Calculated properties

At the r2SCAN + Boltzmann transport with a constant relaxation time level, Fe3C-type Pd₃Si (r²SCAN meta-GGA geometry, axes labelled b, a, c from longest to shortest) (remark: this method missed its lab check on Hall coefficients for a constant mean free path) shows an ordinary weak-field Hall coefficient at 295 K (negative if electron-like) (field along a) of 13.1 ×10⁻¹⁰ m³/C, an ordinary weak-field Hall coefficient at 295 K (negative if electron-like) (field along b) of -9.63 ×10⁻¹⁰ m³/C, an ordinary weak-field Hall coefficient at 295 K (negative if electron-like) (field along c) of 8.70 ×10⁻¹⁰ m³/C and an ordinary weak-field Hall coefficient at 295 K (negative if electron-like) (averaged over directions) of 4.05 ×10⁻¹⁰ m³/C.
According to LAK + Boltzmann transport with a constant mean free path, Ti3Rh2In3 (space group P-62m) (r2SCAN structure) (remark: the same calculation in r2SCAN missed its lab check; a component's sign depends on the scattering that is assumed; so anisotropic that a polycrystal's value can lie far from the mean) has an ordinary weak-field Hall coefficient at 295 K (negative if electron-like) (field along a) of -1.62 ×10⁻¹⁰ m³/C, an ordinary weak-field Hall coefficient at 295 K (negative if electron-like) (field along c) of -28.6 ×10⁻¹⁰ m³/C and an ordinary weak-field Hall coefficient at 295 K (negative if electron-like) (averaged over directions) of -10.6 ×10⁻¹⁰ m³/C.
According to PBEsol + Boltzmann transport with electron-phonon scattering, tetragonal Hf₂Pd (space group No. 139) (remark: the same calculation in r2SCAN missed its lab check on Hall coefficients for a constant mean free path) has an ordinary weak-field Hall coefficient at 295 K (negative if electron-like) (field along a) of 2.83 ×10⁻¹⁰ m³/C, an ordinary weak-field Hall coefficient at 295 K (negative if electron-like) (field along c) of -2.56 ×10⁻¹⁰ m³/C, an ordinary weak-field Hall coefficient at 295 K (negative if electron-like) (averaged over directions) of 1.03 ×10⁻¹⁰ m³/C and a phonon-limited Hall mobility at 295 K (from the means over directions) of 6.7 cm²/(V s).
At the LAK + Boltzmann transport with a constant relaxation time level, Ta₄AlC₃ MAX phase (DFT-r2SCAN optimised crystal structure) (remark: the same calculation in r2SCAN missed its lab check on Hall coefficients for a constant mean free path) shows an ordinary weak-field Hall coefficient at 295 K (negative if electron-like) (field along a) of -7.75 ×10⁻¹⁰ m³/C, an ordinary weak-field Hall coefficient at 295 K (negative if electron-like) (field along c) of -1.48 ×10⁻¹⁰ m³/C and an ordinary weak-field Hall coefficient at 295 K (negative if electron-like) (averaged over directions) of -5.66 ×10⁻¹⁰ m³/C.
At the PBEsol + Boltzmann transport with a constant mean free path level, orthorhombic LuCoC₂ (space group No. 38) (structure optimized with r2SCAN, axes chosen so that c > b > a) (remark: the same calculation in r2SCAN missed its lab check; a component's sign depends on the scattering that is assumed; so anisotropic that a polycrystal's value can lie far from the mean) shows an ordinary weak-field Hall coefficient at 295 K (negative if electron-like) (field along a) of 6.91 ×10⁻¹⁰ m³/C, an ordinary weak-field Hall coefficient at 295 K (negative if electron-like) (field along b) of 1.55 ×10⁻¹⁰ m³/C, an ordinary weak-field Hall coefficient at 295 K (negative if electron-like) (field along c) of -5.23 ×10⁻¹⁰ m³/C and an ordinary weak-field Hall coefficient at 295 K (negative if electron-like) (averaged over directions) of 1.07 ×10⁻¹⁰ m³/C.
According to HSE06 + Boltzmann transport with a constant mean free path, hexagonal LaNiIn (space group No. 189) (DFT-r2SCAN optimised crystal structure) (remark: the same calculation in r2SCAN missed its lab check; so anisotropic that a polycrystal's value can lie far from the mean) has an ordinary weak-field Hall coefficient at 295 K (negative if electron-like) (field along a) of 1.03 ×10⁻¹⁰ m³/C, an ordinary weak-field Hall coefficient at 295 K (negative if electron-like) (field along c) of 10.3 ×10⁻¹⁰ m³/C and an ordinary weak-field Hall coefficient at 295 K (negative if electron-like) (averaged over directions) of 4.11 ×10⁻¹⁰ m³/C.
According to r2SCAN+SOC + Boltzmann transport with a constant mean free path, tetragonal Zr₂Cd (space group No. 139) (DFT-r2SCAN optimised crystal structure) (remark: the same calculation in r2SCAN missed its lab check; a component's sign depends on the scattering that is assumed) has an ordinary weak-field Hall coefficient at 295 K (negative if electron-like) (field along a) of 4.71 ×10⁻¹⁰ m³/C, an ordinary weak-field Hall coefficient at 295 K (negative if electron-like) (field along c) of -0.866 ×10⁻¹⁰ m³/C and an ordinary weak-field Hall coefficient at 295 K (negative if electron-like) (averaged over directions) of 2.85 ×10⁻¹⁰ m³/C.
At the PBEsol + Boltzmann transport with a constant mean free path level, CuTe2 (space group Pa-3) (r2SCAN structure) (remark: the same calculation in r2SCAN missed its lab check) shows an ordinary weak-field Hall coefficient at 295 K (negative if electron-like) of 0.624 ×10⁻¹⁰ m³/C.
According to LAK + Boltzmann transport with a constant mean free path, tetragonal Ta₂B (space group No. 140) (DFT-r2SCAN optimised crystal structure) (remark: the same calculation in r2SCAN missed its lab check; the lattice has imaginary phonons at 295 K in one or more functionals; so anisotropic that a polycrystal's value can lie far from the mean) has an ordinary weak-field Hall coefficient at 295 K (negative if electron-like) (field along a) of -1.13 ×10⁻¹⁰ m³/C, an ordinary weak-field Hall coefficient at 295 K (negative if electron-like) (field along c) of 1.14 ×10⁻¹⁰ m³/C and an ordinary weak-field Hall coefficient at 295 K (negative if electron-like) (averaged over directions) of -0.376 ×10⁻¹⁰ m³/C.
At the LAK + Boltzmann transport with a constant mean free path level, Hf3P2 (space group Pnma) (r2SCAN structure, axes b < c < a) (remark: the same calculation in r2SCAN missed its lab check) shows an ordinary weak-field Hall coefficient at 295 K (negative if electron-like) (field along a) of -7.48 ×10⁻¹⁰ m³/C, an ordinary weak-field Hall coefficient at 295 K (negative if electron-like) (field along b) of -23.0 ×10⁻¹⁰ m³/C, an ordinary weak-field Hall coefficient at 295 K (negative if electron-like) (field along c) of -5.95 ×10⁻¹⁰ m³/C and an ordinary weak-field Hall coefficient at 295 K (negative if electron-like) (averaged over directions) of -12.2 ×10⁻¹⁰ m³/C.
At the HSE06 + Boltzmann transport with a constant relaxation time level, orthorhombic Rh₈Zn₅B₄ (space group No. 65) (r²SCAN meta-GGA geometry, axes labelled b, a, c from longest to shortest) (remark: the same calculation in r2SCAN missed its lab check on Hall coefficients for a constant mean free path; so anisotropic that a polycrystal's value can lie far from the mean) shows an ordinary weak-field Hall coefficient at 295 K (negative if electron-like) (field along a) of 3.23 ×10⁻¹⁰ m³/C, an ordinary weak-field Hall coefficient at 295 K (negative if electron-like) (field along b) of 1.56 ×10⁻¹⁰ m³/C, an ordinary weak-field Hall coefficient at 295 K (negative if electron-like) (field along c) of -0.403 ×10⁻¹⁰ m³/C and an ordinary weak-field Hall coefficient at 295 K (negative if electron-like) (averaged over directions) of 1.46 ×10⁻¹⁰ m³/C.
At the r2SCAN + Boltzmann transport with a constant relaxation time level, SrNi2Al9 (space group P6/mmm) (r2SCAN structure) (remark: this method missed its lab check on Hall coefficients for a constant mean free path; the mean Hall coefficient's sign depends on the scattering that is assumed) shows an ordinary weak-field Hall coefficient at 295 K (negative if electron-like) (field along a) of 4.98 ×10⁻¹⁰ m³/C, an ordinary weak-field Hall coefficient at 295 K (negative if electron-like) (field along c) of 0.945 ×10⁻¹⁰ m³/C and an ordinary weak-field Hall coefficient at 295 K (negative if electron-like) (averaged over directions) of 3.64 ×10⁻¹⁰ m³/C.
At the PBEsol + Boltzmann transport with a constant relaxation time level, YNi4P2 (space group P42/mnm) (r2SCAN structure) (remark: the same calculation in r2SCAN missed its lab check on Hall coefficients for a constant mean free path) shows an ordinary weak-field Hall coefficient at 295 K (negative if electron-like) (field along a) of 3.60 ×10⁻¹⁰ m³/C, an ordinary weak-field Hall coefficient at 295 K (negative if electron-like) (field along c) of 8.57 ×10⁻¹⁰ m³/C and an ordinary weak-field Hall coefficient at 295 K (negative if electron-like) (averaged over directions) of 5.26 ×10⁻¹⁰ m³/C.
According to r2SCAN + Boltzmann transport with a constant relaxation time, CaCoSi (space group P4/nmm) (r2SCAN structure) (remark: this method missed its lab check on Hall coefficients for a constant mean free path; without dispersion, so weakly bound layers or chains may lie too far apart) has an ordinary weak-field Hall coefficient at 295 K (negative if electron-like) (field along a) of 2.35 ×10⁻¹⁰ m³/C, an ordinary weak-field Hall coefficient at 295 K (negative if electron-like) (field along c) of 2.53 ×10⁻¹⁰ m³/C and an ordinary weak-field Hall coefficient at 295 K (negative if electron-like) (averaged over directions) of 2.41 ×10⁻¹⁰ m³/C.
At the LAK + Boltzmann transport with a constant mean free path level, tetragonal YPd₂Si₂ (space group No. 139) (DFT-r2SCAN optimised crystal structure) (remark: the same calculation in r2SCAN missed its lab check) shows an ordinary weak-field Hall coefficient at 295 K (negative if electron-like) (field along a) of 1.27 ×10⁻¹⁰ m³/C, an ordinary weak-field Hall coefficient at 295 K (negative if electron-like) (field along c) of -1.02 ×10⁻¹⁰ m³/C and an ordinary weak-field Hall coefficient at 295 K (negative if electron-like) (averaged over directions) of 0.510 ×10⁻¹⁰ m³/C.
According to LAK + Boltzmann transport with a constant mean free path, orthorhombic CaRh₂B₂ (space group No. 70) (structure optimized with r2SCAN, axes chosen so that c > b > a) (remark: the same calculation in r2SCAN missed its lab check) has an ordinary weak-field Hall coefficient at 295 K (negative if electron-like) (field along a) of 21.0 ×10⁻¹⁰ m³/C, an ordinary weak-field Hall coefficient at 295 K (negative if electron-like) (field along b) of 4.33 ×10⁻¹⁰ m³/C, an ordinary weak-field Hall coefficient at 295 K (negative if electron-like) (field along c) of -6.54 ×10⁻¹⁰ m³/C and an ordinary weak-field Hall coefficient at 295 K (negative if electron-like) (averaged over directions) of 6.26 ×10⁻¹⁰ m³/C.
According to r2SCAN + Boltzmann transport with a constant mean free path, orthorhombic Y₃Ir (space group No. 62) (r²SCAN meta-GGA geometry, axes labelled b, a, c from longest to shortest) (remark: this method missed its lab check; a component's sign depends on the scattering that is assumed; the bands' parts of the mean Hall coefficient nearly cancel, so unequal scattering could change even its sign) has an ordinary weak-field Hall coefficient at 295 K (negative if electron-like) (field along a) of 5.03 ×10⁻¹⁰ m³/C, an ordinary weak-field Hall coefficient at 295 K (negative if electron-like) (field along b) of -1.07 ×10⁻¹⁰ m³/C, an ordinary weak-field Hall coefficient at 295 K (negative if electron-like) (field along c) of -2.71 ×10⁻¹⁰ m³/C and an ordinary weak-field Hall coefficient at 295 K (negative if electron-like) (averaged over directions) of 0.414 ×10⁻¹⁰ m³/C.
At the LAK + Boltzmann transport with a constant relaxation time level, orthorhombic NbNi₃ (space group No. 59) (r2SCAN-optimized geometry with lattice parameters a < c < b) (remark: the same calculation in r2SCAN missed its lab check on Hall coefficients for a constant mean free path; a component's sign depends on the scattering that is assumed; so anisotropic that a polycrystal's value can lie far from the mean) shows an ordinary weak-field Hall coefficient at 295 K (negative if electron-like) (field along a) of 8.30 ×10⁻¹⁰ m³/C, an ordinary weak-field Hall coefficient at 295 K (negative if electron-like) (field along b) of 4.59 ×10⁻¹⁰ m³/C, an ordinary weak-field Hall coefficient at 295 K (negative if electron-like) (field along c) of 2.77 ×10⁻¹⁰ m³/C and an ordinary weak-field Hall coefficient at 295 K (negative if electron-like) (averaged over directions) of 5.22 ×10⁻¹⁰ m³/C.
At the HSE06 + Boltzmann transport with a constant relaxation time level, hexagonal ZrIrSn (space group No. 189) (DFT-r2SCAN optimised crystal structure) (remark: the same calculation in r2SCAN missed its lab check on Hall coefficients for a constant mean free path; so anisotropic that a polycrystal's value can lie far from the mean; numerically unsure, as it hardly conducts in one direction) shows an ordinary weak-field Hall coefficient at 295 K (negative if electron-like) (field along a) of 11.6 ×10⁻¹⁰ m³/C, an ordinary weak-field Hall coefficient at 295 K (negative if electron-like) (field along c) of 68.1 ×10⁻¹⁰ m³/C and an ordinary weak-field Hall coefficient at 295 K (negative if electron-like) (averaged over directions) of 30.5 ×10⁻¹⁰ m³/C.
At the LAK + Boltzmann transport with a constant relaxation time level, tetragonal Hf₂Ni₂Sn (space group No. 127) (DFT-r2SCAN optimised crystal structure) (remark: the same calculation in r2SCAN missed its lab check on Hall coefficients for a constant mean free path; so anisotropic that a polycrystal's value can lie far from the mean) shows an ordinary weak-field Hall coefficient at 295 K (negative if electron-like) (field along a) of 1.78 ×10⁻¹⁰ m³/C, an ordinary weak-field Hall coefficient at 295 K (negative if electron-like) (field along c) of 7.78 ×10⁻¹⁰ m³/C and an ordinary weak-field Hall coefficient at 295 K (negative if electron-like) (averaged over directions) of 3.78 ×10⁻¹⁰ m³/C.
According to PBEsol + Boltzmann transport with a constant relaxation time, Zintl phase NaTl (DFT-r2SCAN optimised crystal structure) (remark: the same calculation in r2SCAN missed its lab check on Hall coefficients for a constant mean free path; the lattice has imaginary phonons at 295 K in one or more functionals) has an ordinary weak-field Hall coefficient at 295 K (negative if electron-like) of -1.74 ×10⁻¹⁰ m³/C.
According to PBEsol + Boltzmann transport with a constant relaxation time, NiAs-type IrSn (space group No. 194) (DFT-r2SCAN optimised crystal structure) (remark: the same calculation in r2SCAN missed its lab check on Hall coefficients for a constant mean free path; a component's sign depends on the scattering that is assumed) has an ordinary weak-field Hall coefficient at 295 K (negative if electron-like) (field along a) of -0.644 ×10⁻¹⁰ m³/C, an ordinary weak-field Hall coefficient at 295 K (negative if electron-like) (field along c) of -0.815 ×10⁻¹⁰ m³/C and an ordinary weak-field Hall coefficient at 295 K (negative if electron-like) (averaged over directions) of -0.701 ×10⁻¹⁰ m³/C.
At the HSE06 + Boltzmann transport with a constant relaxation time level, cubic YAg₂In (space group No. 225) (DFT-r2SCAN optimised crystal structure) (remark: the same calculation in r2SCAN missed its lab check on Hall coefficients for a constant mean free path; the mean Hall coefficient's sign depends on the scattering that is assumed) shows an ordinary weak-field Hall coefficient at 295 K (negative if electron-like) of -0.767 ×10⁻¹⁰ m³/C.
According to PBEsol + Boltzmann transport with a constant mean free path, rhombohedral Al₅Mo (space group No. 167) (DFT-r2SCAN optimised crystal structure) (remark: the same calculation in r2SCAN missed its lab check) has an ordinary weak-field Hall coefficient at 295 K (negative if electron-like) (field along a) of -3.72 ×10⁻¹⁰ m³/C, an ordinary weak-field Hall coefficient at 295 K (negative if electron-like) (field along c) of -3.75 ×10⁻¹⁰ m³/C and an ordinary weak-field Hall coefficient at 295 K (negative if electron-like) (averaged over directions) of -3.73 ×10⁻¹⁰ m³/C.
According to PBEsol + Boltzmann transport with a constant relaxation time, orthorhombic ScRhSi (space group No. 62) (DFT-r2SCAN optimised structure, b_0 < a_0 < c_0) (remark: the same calculation in r2SCAN missed its lab check on Hall coefficients for a constant mean free path; the mean Hall coefficient's sign depends on the scattering that is assumed) has an ordinary weak-field Hall coefficient at 295 K (negative if electron-like) (field along a) of 1.61 ×10⁻¹⁰ m³/C, an ordinary weak-field Hall coefficient at 295 K (negative if electron-like) (field along b) of 0.959 ×10⁻¹⁰ m³/C, an ordinary weak-field Hall coefficient at 295 K (negative if electron-like) (field along c) of -3.28 ×10⁻¹⁰ m³/C and an ordinary weak-field Hall coefficient at 295 K (negative if electron-like) (averaged over directions) of -0.238 ×10⁻¹⁰ m³/C.
At the LAK + Boltzmann transport with a constant mean free path level, LaZn4 (space group Cmcm) (r2SCAN structure, axes c < a < b) (remark: the same calculation in r2SCAN missed its lab check) shows an ordinary weak-field Hall coefficient at 295 K (negative if electron-like) (field along a) of 1.06 ×10⁻¹⁰ m³/C, an ordinary weak-field Hall coefficient at 295 K (negative if electron-like) (field along b) of -1.04 ×10⁻¹⁰ m³/C, an ordinary weak-field Hall coefficient at 295 K (negative if electron-like) (field along c) of -0.059 ×10⁻¹⁰ m³/C and an ordinary weak-field Hall coefficient at 295 K (negative if electron-like) (averaged over directions) of -0.013 ×10⁻¹⁰ m³/C.
At the PBEsol + Boltzmann transport with a constant relaxation time level, tetragonal Ta₅Ni₄P₄ (space group No. 87) (DFT-r2SCAN optimised crystal structure) (remark: the same calculation in r2SCAN missed its lab check on Hall coefficients for a constant mean free path) shows an ordinary weak-field Hall coefficient at 295 K (negative if electron-like) (field along a) of 1.12 ×10⁻¹⁰ m³/C, an ordinary weak-field Hall coefficient at 295 K (negative if electron-like) (field along c) of -0.176 ×10⁻¹⁰ m³/C and an ordinary weak-field Hall coefficient at 295 K (negative if electron-like) (averaged over directions) of 0.687 ×10⁻¹⁰ m³/C.
At the r2SCAN+SOC + Boltzmann transport with a constant relaxation time level, hexagonal Zr₅SiSb₃ (space group No. 193) (DFT-r2SCAN optimised crystal structure) (remark: the same calculation in r2SCAN missed its lab check on Hall coefficients for a constant mean free path) shows an ordinary weak-field Hall coefficient at 295 K (negative if electron-like) (field along a) of -27.6 ×10⁻¹⁰ m³/C, an ordinary weak-field Hall coefficient at 295 K (negative if electron-like) (field along c) of -15.9 ×10⁻¹⁰ m³/C and an ordinary weak-field Hall coefficient at 295 K (negative if electron-like) (averaged over directions) of -23.7 ×10⁻¹⁰ m³/C.
According to r2SCAN + Boltzmann transport with a constant relaxation time, α′-Ag₃In (space group No. 221) (DFT-r2SCAN optimised crystal structure) (remark: this method missed its lab check on Hall coefficients for a constant mean free path) has an ordinary weak-field Hall coefficient at 295 K (negative if electron-like) of -0.222 ×10⁻¹⁰ m³/C.
According to HSE06 + Boltzmann transport with a constant mean free path, cubic SrRu₄Sb₁₂ (space group No. 204) (DFT-r2SCAN optimised crystal structure) (remark: the same calculation in r2SCAN missed its lab check; may not be converged) has an ordinary weak-field Hall coefficient at 295 K (negative if electron-like) of 33.2 ×10⁻¹⁰ m³/C.
At the LAK + Boltzmann transport with a constant mean free path level, D024 ZrPt3 (space group P63/mmc) (r2SCAN structure) (remark: the same calculation in r2SCAN missed its lab check; a component's sign depends on the scattering that is assumed; so anisotropic that a polycrystal's value can lie far from the mean) shows an ordinary weak-field Hall coefficient at 295 K (negative if electron-like) (field along a) of -10.2 ×10⁻¹⁰ m³/C, an ordinary weak-field Hall coefficient at 295 K (negative if electron-like) (field along c) of 34.1 ×10⁻¹⁰ m³/C and an ordinary weak-field Hall coefficient at 295 K (negative if electron-like) (averaged over directions) of 4.55 ×10⁻¹⁰ m³/C.
According to r2SCAN+SOC + Boltzmann transport with a constant mean free path, Y3Os8B6 (space group Fmmm) (r2SCAN structure, axes a < b < c) (remark: the same calculation in r2SCAN missed its lab check) has an ordinary weak-field Hall coefficient at 295 K (negative if electron-like) (field along a) of 4.41 ×10⁻¹⁰ m³/C, an ordinary weak-field Hall coefficient at 295 K (negative if electron-like) (field along b) of 4.88 ×10⁻¹⁰ m³/C, an ordinary weak-field Hall coefficient at 295 K (negative if electron-like) (field along c) of -3.78 ×10⁻¹⁰ m³/C and an ordinary weak-field Hall coefficient at 295 K (negative if electron-like) (averaged over directions) of 1.83 ×10⁻¹⁰ m³/C.